DFT results

compound; space group; system; theory; remark; result
tetragonal WB; -; +0.5% equibiaxial strain in (110); PET-OMat-S (machine-learned potential); -; "E(ε) − E(0) 1.082 meV/atom; average in-plane normal stress (+ tensile, − compressive) 3.226 GPa"
La4PdO7; C2/m; -1% uniaxial strain along [001]; PET-OMAD-S (machine-learned potential); -; "E(ε) − E(0) 0.710 meV/atom; σ (uniaxial, tension positive) -1.443 GPa"
PbZrO3; R-3; +1.5% uniaxial strain along [0001]; SevenNet-0 (machine-learned potential); -; "E(ε) − E(0) 0.140 meV/atom; σ (uniaxial, tension positive) 0.135 GPa"
triclinic AlIn2Se3; #1; uniaxial [010] strain of +1.2%; rev-vdW-DF2; -; "E(ε) − E(0) 0.725 meV/atom; σ (uniaxial, tension positive) 0.700 GPa"
rock-salt PbTe; Fm-3m; +1.2% shear strain between [110] and [001]; r2SCAN meta-GGA; -; "E(ε) − E(0) 0.241 meV/atom; σ_shear 0.185 GPa"
KNbO3; P4mm; +1.8% shear strain between [110] and [001]; MACE-MPA-0+D3(BJ) (machine-learned potential); -; "E(ε) − E(0) 0.360 meV/atom; σ_shear 1.210 GPa"
trigonal Pb5MgSe3Te3; #156; -4.5% equibiaxial strain in (11-20); DFT (PBEsol); -; "E(ε) − E(0) 36.26 meV/atom; average in-plane normal stress (+ tensile, − compressive) -4.678 GPa"
tetragonal CuAuInAlTe4; #82; -1.6% equibiaxial strain in (110); optPBE-vdW; -; "E(ε) − E(0) 3.972 meV/atom; average in-plane normal stress (+ tensile, − compressive) -1.244 GPa"
monoclinic Hg2SO4; #13; +1.2% equibiaxial strain in (001); r²SCAN+D3(BJ); -; "E(ε) − E(0) 0.902 meV/atom; average in-plane normal stress (+ tensile, − compressive) 0.866 GPa"
monoclinic CuV3O8; #12; +1% biaxial (010) strain at constant perpendicular cell length; DFT (PBEsol); doubtful; "E(ε) − E(0) 0.755 meV/atom; average in-plane normal stress (+ tensile, − compressive) 0.975 GPa"
α-quartz SiO2; #154; shear strain of +4.5% between the [0001] and [11-20] directions; non-SCC DFTB (tight binding); -; "E(ε) − E(0) 3.584 meV/atom; σ_shear 2.010 GPa"
monoclinic Hf2TiS4Se2; #8; +1% biaxial (001) strain at constant perpendicular cell length; rev-vdW-DF2; -; "E(ε) − E(0) 1.919 meV/atom; average in-plane normal stress (+ tensile, − compressive) 1.541 GPa"